Cl on the Si site at the Σ11 (113)[11̄0] symmetric tilt grain boundary of fluorite-structured CoSi₂ (1.07 solute atoms per nm²) was studied in r2SCAN meta-GGA, where its shortest Cl-Si contact equals 2.22 angstrom, its shortest Cl-Co contact equals 2.22 angstrom and its dilation normal to the GB plane relative to the clean GB equals 0.06 angstrom.